At the r2SCAN level, W substituting for Hf in HfTi4N5 [R-3m] (1 in 4) shows a unit-cell edge length a of 3.029 angstrom, a cell length c of 37.17 angstrom, an average distance from the dopant site to its 6 nearest neighbors of 2.214 angstrom and a relative change in mean atomic volume of -0.871 %.